First-principles data

Formula & Space group & System & Functional & Remark & Surface energy [J/m2] \\
\hline
YMnFeGe2 & No. 119 & (100) surface plane, d_slab = 5.8 Å & r2SCAN meta-GGA & - & 1.65 \\
HfRhSi & Pnma & (100) surface, 12.9 Å film & MS0 & doubtful: it includes the strain energy of another functional's geometry & 2.65 \\
VWAl & No. 156 & (11-20) surface plane, d_slab = 10.8 Å & vdW-DF-C09 & doubtful: it includes the strain energy of another functional's geometry & 2.97 \\
Sc2S3 & R-3c & (10-10) surface, 3.7 Å film & HISS & doubtful: it includes the strain energy of another functional's geometry & 0.51 \\
Zn3S2Te & No. 44 & (010) surface plane, d_slab = 11.9 Å & MS1 & doubtful: it includes the strain energy of another functional's geometry & 0.45 \\
VCrFe & No. 129 & (100) surface plane, d_slab = 5.7 Å & GGA-PBEsol & doubtful & 3.48 \\
Nb2MoGa2 & No. 127 & (100) surface plane, d_slab = 10.1 Å & r²SCAN+SOC & doubtful: it includes the strain energy of another functional's geometry & 2.59 \\
MgCe2Cu2 & No. 127 & (100) surface plane, d_slab = 7.7 Å & SevenNet-l3i5 (machine-learned potential) & - & 0.79 \\
V4W3Mn & P4/mmm & (110) surface, 6.4 Å film & GGA-PBEsol & - & 3.31 \\
VTlF2 & R-3m & (11-20) surface, 9.8 Å film & GGA-PBEsol & - & 0.61 \\
Nb2Ru & No. 164 & (10-10) surface plane, d_slab = 15.6 Å & r²SCAN+SOC & doubtful: it includes the strain energy of another functional's geometry & 2.72 \\
Cs2IrClBr5 & No. 107 & (100) surface plane, d_slab = 3.7 Å & GGA-PBEsol & - & 0.13 \\
HfNiGe2 & No. 31 & (100) surface plane, d_slab = 7.8 Å & DFT-LDA & doubtful: it includes the strain energy of another functional's geometry & 1.69 \\
ZrCu2Zn & Fm-3m & (110) surface, 6.5 Å film & GGA-PBEsol & - & 1.90 \\
ScCuOS & No. 166 & (11-20) surface plane, d_slab = 7.2 Å & DFT-LDA & doubtful: it includes the strain energy of another functional's geometry & 1.02 \\
BeHgZnTe3 & Imm2 & (010) surface, 4.3 Å film & r2SCAN meta-GGA & - & 0.21 \\
FeCo5Zn2 & No. 139 & (100) surface plane, d_slab = 9.8 Å & r2SCAN meta-GGA & doubtful: it includes the strain energy of another functional's geometry & 2.15 \\
Ca4Al2N & No. 141 & (110) surface plane, d_slab = 6.8 Å & DFT-LDA & doubtful: it includes the strain energy of another functional's geometry & 1.03 \\
Be2Ru & P63/mmc & (10-10) surface, 7.5 Å film & HSE06 hybrid DFT & doubtful: it includes the strain energy of another functional's geometry & 3.08 \\
BaAg2Zn2 & No. 139 & (100) surface plane, d_slab = 4.7 Å & GGA-PBEsol & - & 0.74 \\
YCoSi & No. 129 & (100) surface plane, d_slab = 7.8 Å & GGA-PBEsol & - & 1.68 \\
LiBaAlF6 & P312 & (11-20) surface, 10.3 Å film & r2SCAN meta-GGA & - & 0.61 \\
HgZn2S3 & Cmc21 & (110) surface, 7.6 Å film & GAM & doubtful: it includes the strain energy of another functional's geometry & 0.26 \\
ZrTe2 & C2/m & (001) surface, 14.5 Å film & r2SCAN meta-GGA & - & 0.85 \\
Cd3Zn2Se2Te3 & No. 44 & (100) surface plane, d_slab = 4.3 Å & r2SCAN meta-GGA & - & 0.25 \\
CaScSe2 & No. 123 & (110) surface plane, d_slab = 11.2 Å & MACE-MPA-0 (machine-learned potential) & - & 0.34 \\
PdZnF6 & R-3 & (11-20) surface, 10.0 Å film & PET-OMat-S+D3(BJ) (machine-learned potential) & - & 0.81 \\
ScHfP2 & I41/amd & (110) surface, 7.4 Å film & GGA-PBEsol & - & 1.79 \\
NbSn2 & I4/mcm & (101) surface, 8.6 Å film & HSEsol & doubtful: it includes the strain energy of another functional's geometry & 1.21 \\
TiCo3Al2 & Cmmm & (010) surface, 12.2 Å film & BEEF-vdW & doubtful: it includes the strain energy of another functional's geometry & 2.19 \\
Au5Ag2Cu & No. 139 & (100) surface plane, d_slab = 6.0 Å & HISS & doubtful: it includes the strain energy of another functional's geometry & 1.07 \\
Mg5La2Y & No. 139 & (110) surface plane, d_slab = 12.9 Å & GGA-PBEsol & - & 0.91 \\